Calculated properties

According to DFT-LDA, a (10-11)-oriented LaMn6Sn4Ge2 surface [P6/mmm, hexagonal] (8.1 Å thick layer) has a magnetic moment of 1.19 μB per atom.
At the rev-vdW-DF2 level, SrCuAs [P-6m2] shows an average DOS within approximately ±0.4 eV of the Fermi level of 0.247 states/eV per atom.
At the HSE level, P substituting for C (site 4 of 6) in Sn3Si5C6Ge2 [P1] (1 in 12) (remark: doubtful: the cells may differ in a second way, such as a distortion that only some of them made, so their differences needn't come from the stated change) shows a substitutional energy of 0.71 eV.
According to GGA-PBEsol, Au3Ag2CuIn2 [Cm, monoclinic] has a volume of 17.6 Å³ per atom.
According to r²SCAN+rVV10, I on the S site in RbTlS [P3m1, trigonal] (substituted fraction x = 1/9) (remark: doubtful) has a substitutional energy of 0.52 eV.
According to HSE, chalcopyrite CdSiAs2 has a volume of 23.9 Å³ per atom.
At the r²SCAN level, TiNbVSn [F-43m, cubic] (remark: doubtful) shows a unit cell dimension a of 6.521 Å.
According to r²SCAN, a (11-20)-oriented Cd4ZnS4Se surface [R3m, rhombohedral] (4.1 Å thick layer) has a surface energy per unit area of 0.38 J m⁻².
According to GGA-PBEsol, the (110) surface of LaCuIn2 [Cmcm] (8.3 Å film) has a work function Φ of 4.17 eV.
At the EAM (force field) level, PtNi2Cu3 [R-3m] shows an elastic stiffness constant C44 of 48.55 GPa, a νH of 0.337, a longitudinal sound speed in the polycrystalline material of 4.571 km s⁻¹, a polycrystalline shear wave velocity of 2.266 km s⁻¹ and a Debye temperature ΘD from the average sound velocity of 335.3 K.
According to r²SCAN, a (100)-oriented La4Sn2O surface [I4/mmm, tetragonal] (12.1 Å thick layer) has an average nearest-neighbor distance of 2.872 Å, a vertical distance between the film's topmost and bottommost nuclei of 10.34 Å and a shortest interatomic distance of 2.408 Å.
At the HISS level, a (100)-oriented Cu2MnSiS4 surface [I-42m, tetragonal] (13.2 Å thick layer) shows a calculated energy band gap of 1.23 eV.